Calculated properties

At the r²SCAN level, the (v(La)–Y(La)) defect complex in hexagonal lanthanum sesquioxide (P-3m1) (charge -3) (remark: such values missed their lab check, which had only other elements) shows a mean initial-state La 3d binding energy shift of 2 atoms at 3.2 Å from the defect centre, relative to the pristine crystal of -0.39 eV and an initial-state La 3d core-level binding energy shift relative to the pristine crystal for an atom 6.1 Å from the defect center of -0.54 eV.

At the RPBE level, Mn at the Σ7 [-111] symmetric tilt boundary with a (321) boundary plane in bcc Mo (one solute atom per 0.93 nm²) (remark: only its sign in r2SCAN was checked against measurements) shows an effect of solute on work of separation, per solute atom, Rice-Wang (positive = cohesion-enhancing, negative = embrittling), ground-state solute site on either fracture surface of -0.01 eV.

At the optB88-vdW//rev-vdW-DF2 level, the reaction Cu(hfac)* + H* → Cu* + Hhfac* on Al/Cu-terminated θ-CuAl2(101) (Hhfac: hexafluoroacetylacetone (enol), hfac: hexafluoroacetylacetonate) (remark: this method puts whole depositions too far uphill) shows a surface reaction energy ΔE, each adsorbate in its own cell of 0.54 eV.

At the r2SCAN on r2SCAN+rVV10 geometries level, the reaction Zn-O + CH3OH → Zn-OCH3 + H-O of one molecule with one Zn-O bond in non-crystalline InGaZnO4 (at one 1.97 Å bond picked for a low transition state, with the attacked Zn bonded to 4 O, and the leaving O to 2 Zn and 2 In at angles of 84°, 113° and 166° to the bond) (remark: not checked against measurements; a learned potential made the glass; other bonds change too; the search is unsure in glasses with a metal) shows an energy of the molecular precursor state relative to the gas-phase molecule plus the empty glass of 1.31 eV.

According to r2SCAN+rVV10, the reaction NiCl2(PMe3)* + PMe3(g) → NiCl2(PMe3)2* at a top Ni atom (originally bonded to 5 O) on bare NiO(100) (1.38 nm² cell) (remark: not checked against measurements) has an energy change on ligand uptake of -0.83 eV.

According to r2SCAN ΔSCF on r2SCAN+rVV10 geometries, a Hf atom (in C4H11HfO2; bonded to H and 2 O, and to 2 O of the surface) of the adsorbed product of the step O-Hf(OEt)3* → O-HfH(OEt)2* + MeCH=O (earlier: Hf(OEt)4 monomer binds at O-H and loses OEt as EtOH) on α-cristobalite SiO2(101) slab with single (Q3) silanols at a coverage of 4.9 nm⁻² (coverage 0.61 per nm²) (remark: not checked against measurements; the product may have lower forms; less sure for a transition metal in a compound) has a core-level Hf 4f7/2 binding-energy shift (relative to Hf bonded to 4 O in gaseous Hf(OEt)4) of 0.50 eV, an initial-state part of the Hf 4f7/2 shift (relative to Hf bonded to 4 O in gaseous Hf(OEt)4) of 1.10 eV and a final-state (screening) part of the Hf 4f7/2 shift (relative to Hf bonded to 4 O in gaseous Hf(OEt)4) of -0.60 eV.

According to optB88-vdW//rev-vdW-DF2, the reaction Ru(PhEt)(chd)* → Ru(cyclo[C(CH2CH2)CHCHCHCHCH])(chd)* + H* on Ru(10-15) precovered with 5.9 NH per nm² (1.69 nm² cell, PhEt: ethylbenzene, chd: 1,3-cyclohexadiene) (remark: the same calculation in rev-vdW-DF2 missed its lab check on clean surfaces' barriers; a bond is so stretched that an adsorbate may be little more than its pieces; the layer rearranges into a higher form than its reference, and a lower one may exist; an adsorbate's ring lies on the surface, and has nearly left its metal; it may split as it lands; the search may have missed a lower arrangement of the layer) has a transition-state energy relative to the adsorbed reactant of 1.03 eV.

According to transition-state theory on rev-vdW-DF2//r2SCAN+rVV10, the ligand transfer F* + TiCl4 → Cl* + TiFCl3, which hands Cl to a top Sn atom (originally bonded to 5 O and 1 F) on fluorinated rutile SnO2 (110) facet with 9.3 × 10¹⁴ F atoms/cm² (1.29 nm² cell) (remark: r2SCAN+rVV10 missed its lab check on barriers; a higher saddle may lie on the way; sensitive to the slab's thickness) has a base-10 logarithm of the forward rate per unoccupied site in s⁻¹, from the gas at 1 Torr, 150 °C of -1.0, a base-10 logarithm of the forward rate per unoccupied site in s⁻¹, from the gas at 1 Torr, 250 °C of -0.7, a base-10 logarithm of the forward rate per unoccupied site in s⁻¹, from the gas at 1 Torr, 350 °C of -0.5, a common logarithm of the elementary-step rate constant in s⁻¹ at 150 °C, referenced to the adsorbed state of 7.6, a common logarithm of the elementary-step rate constant in s⁻¹ at 250 °C, referenced to the adsorbed state of 8.4 and a common logarithm of the elementary-step rate constant in s⁻¹ at 350 °C, referenced to the adsorbed state of 9.0.

According to GGA-PBEsol, graphene-supported W_2 cluster (lowest form found, unreacted with the surface) (remark: the same calculation in r2SCAN+rVV10 missed its lab check) has a −E_form per atom of the adsorbed cluster, relative to isolated adatoms (positive = stable) of 2.32 eV, an E_detach (one atom to an isolated adatom) of 4.63 eV, a formation energy per metal atom (reference: bulk metal) of 5.80 eV and a mean adsorption energy per atom relative to free atoms (positive = exothermic) of 3.35 eV.

At the HSE06+D3(BJ)//r2SCAN+rVV10 level, a 2-atom Ir cluster on the bare m-ZrO2(-111) surface (lowest form found, unreacted with the surface) (remark: the same calculation in r2SCAN+rVV10 missed its lab check; rests on an intact structure that is metastable against reacting with the surface) shows a −E_form per atom of the adsorbed cluster, relative to isolated adatoms (positive = stable) of 1.03 eV, an E_detach (one atom to an isolated adatom) of 2.07 eV and a mean adsorption energy per atom relative to free atoms (positive = exothermic) of 3.86 eV.

According to PBEsol on HSE06 geometries, the (W(Hf)–La(Hf)) defect complex in hafnium zirconate (Pc) (polar orthorhombic phase, Hf and Zr in alternate (001) planes, charge -2, spin 3/2, about C1 symmetry, nucleus: O with 2 Zr at 2.06 to 2.19 Å, 1 W at 2.16 Å and 1 La at 2.47 Å, 2.16 Å from the atom with the most spin) has an isotropic hyperfine parameter a for ¹⁷O of -2.81 MHz, a uniaxial hyperfine constant b of the oxygen-17 nucleus (A∥ = a + 2b) of 1.41 MHz, a CQ(¹⁷O) of -1.41 MHz and a Voronoi atomic spin population ρ of 0.085 electrons.

According to r2SCAN+rVV10, the tetragonal (P42/nmc) phase of HfO2 with cation-site Al on 6.25% of cation sites and anion-site H on 3.12% of anion sites (stress-free, one quasi-random Hf30Al2O62H2 cell) (remark: the tetragonal cell is distorted, and is tetragonal only on average) has an effective coordination number of hydrogen of 2.6 and a mean interatomic distance from H to its bonded neighbors of 2.075 Å.

At the r²SCAN level, an O atom (bonded to 2 In and 1 Ga; 3.05 Å from the defect) at an O vacancy (charge +2; the missing O was bonded to 1 In and 2 Ga; nearest metals In at 2.3 Å, Ga at 2.3 Å, Ga at 2.4 Å, In at 2.9 Å and In at 3.4 Å) in amorphous In-Ga-Zn oxide (In:Ga:Zn = 3:2:1) (remark: not checked against measurements; a learned potential made the glass; includes a lasting rearrangement of the glass; without the cell's charged background, about 0.2 eV higher per unit of positive charge; with the core hole its sign may differ) shows an initial-state O 1s core-level binding energy shift relative to the O average in the defect-free film of 0.28 eV and a change in the atom's initial-state O 1s binding energy on introducing the defect of 0.16 eV.

At the r²SCAN level, an O atom (bonded to 4 Zn; 3.57 Å from the defect) at an O vacancy (charge 0; the missing O was bonded to 1 Ga and 3 Zn; nearest metals Zn at 1.5 Å, Ga at 1.6 Å, Zn at 2.0 Å, Zn at 2.7 Å and Zn at 3.5 Å) in amorphous In-Ga-Zn-O (In:Ga:Zn = 1:3:6) (remark: such values missed their lab check; a learned potential made the glass) shows a ¹⁷O quadrupolar coupling constant C_Q of -1.92 MHz and an asymmetry ηQ of the quadrupole coupling tensor of 0.37.

According to HSE, In on As's site near the interface of HfO2 on In-terminated InAs(001) (5.0 Å into the InAs from interface 2, the lower cation-terminated (001) face of InAs against HfO2, at a site bonded to 4 In) (remark: one site in one model; one charge is only metastable; includes a wider rearrangement of the stack; this method missed its lab check) has an energy of the +3/+2 transition level relative to the valence-band edge of InAs of -0.18 eV, a thermodynamic transition level (+3/+2), energy below the conduction band edge of InAs of 0.43 eV, a (+3/+2) charge transition level above the a-HfO2 VBM of 1.92 eV and a thermodynamic transition level (+3/+2), energy below the conduction band minimum of amorphous HfO2 of 3.63 eV.

According to r2SCAN+rVV10, polar orthorhombic (Pca21) ZrO2 with Sr on 6.25% of the cation sites and Nb on 12.5% of the cation sites (stress-free, one quasi-random Zr26Nb4Sr2O64 cell, uniform polarization reversal through the tetragonal structure) (remark: not checked against measurements; the tetragonal structure is distorted) has a barrier height for polarization switching of 25.2 meV per formula unit, an E_reversed − E_initial (dopants fixed in place) of -16.8 meV per formula unit and a ½ΔP on switching, c-axis component of 50.1 μC/cm².

At the r2SCAN+rVV10 level, O/Au(111) with 6.9 O atoms nm⁻² adsorbed on the originally clean surface (0.87 nm² cell) (remark: a rebuilt layer, which a real surface needn't reach; from a provisional projection) shows a bond-averaged O-Au ICOHP for added O atoms with Au coordination number 3 of -2.73 eV and a mean O-Au bond order (ICOBI) for added O bonded to 3 Au of 0.37.

According to r2SCAN on HSE06 geometries, Al on In's site next to Mg on In's site in bixbyite In2O3 (Ia-3) (charge 0, spin 1/2, on the In site with 6 O at a mean 2.18 Å and the In site with 6 O at a mean 2.19 Å, about C1 symmetry, nucleus: In with 6 O at 2.13 to 2.35 Å, 2.35 Å from the atom with the most spin) (remark: a lower, rearranged state exists; the isotropic part lacks core polarization) has an isotropic hyperfine coupling constant a_iso for ¹¹⁵In of -39.8 MHz and an anisotropic ¹¹⁵In hyperfine interaction constant b (A∥ = a + 2b) of -2.09 MHz.

At the level of a mean-field microkinetic model on optB88-vdW//rev-vdW-DF2 (worse than guessing on published processes), the three-pulse thermal ALD process for CoSi2 with Co(CH2CHCH2)(CO)3 first, SiCl4 second and H2 third on Co- and Si-co-terminated CoSi2(110) (doses: 10 Pa for 2 s then 100 Pa for 10 s then 100 Pa for 10 s, with 5 s purges) (remark: this model missed its lab check; the model has no sink for the precursor's carbon, so any that stays limits growth; no growth of CoSi2, with solid C favoured; that may be false, as this functional puts deposition too far uphill) shows a net growth per cycle of cobalt at a deposition temperature of 300 °C of 0.035 atoms/nm² and a net growth per cycle of silicon at a deposition temperature of 300 °C of 0.069 atoms/nm².

According to optB88-vdW//rev-vdW-DF2, the reaction Zr(cyclo[CCHCHCHCH])(N(CH3)2)3* → Zr(N(CH3)2)3* + cyclo[CCHCHCHCH]* on Al-terminated D023-ZrAl3(110) (remark: the same calculation in rev-vdW-DF2 missed its lab check) has a transition-state energy relative to the adsorbed reactant of 0.70 eV.

At the RPBE level, substitutional gallium at the Σ7 (321)[-111] symmetric tilt grain boundary of fcc Al (one Ga atom per 0.30 nm² of boundary, pulled along its normal at 0 K with the lateral lattice held, 52-site bicrystal 4.9 Å across at its narrowest with boundaries 14 Å apart, strain counted from the clean bicrystal's length, tension positive) (remark: not fully relaxed) shows a normal stress at 17.25% strain of 4.8 GPa and a normal stress at 18% strain of 4.6 GPa.

According to DLPNO-CCSD(T)/CBS//B3LYP-D4 plus ωB97M-V/SMD solvation, In–P bond oxidation in In(OH)2(H2O)-PH2 (InP cluster model) by aqueous H2O2 (1 further explicit water, etchant at 1 mol/L, multistep oxidation) (remark: this method missed its lab check; in ωB97M-V/SMD it lies below a neighboring minimum, so is no barrier from that side; includes the metal's uptake of water; the metal may hold too few waters) has a free energy of the third transition state (2 hydrogen transfers) relative to the isolated reactants at 25 °C of -291.6 kJ mol⁻¹.

According to r²SCAN, an In atom (bonded to 5 O; 2.81 Å from the defect) at interstitial H (charge -1; as H on metal; nearest metals In at 1.8 Å, Zn at 1.9 Å, In at 2.8 Å, Zn at 2.9 Å and In at 2.9 Å) in amorphous In-Zn oxide (In:Zn = 5:1) (remark: such values missed their lab check, which had only other elements; a learned potential made the glass; usually not the lowest form at this charge) has a nuclear quadrupole interaction constant C_Q(¹¹⁵In) of 103 MHz and an asymmetry ηQ of the quadrupole coupling tensor of 0.35.

According to HSE06 on r2SCAN geometries, a Zn atom (bonded to 4 O at 1.88 to 2.04 Å) in amorphous In-Ga-Zn-O (In:Ga:Zn = 1:3:2) (defect-free, quenched sample 8) (remark: such values missed their lab check; a learned potential made the glass) has a C_Q(⁶⁷Zn) of -25.7 MHz.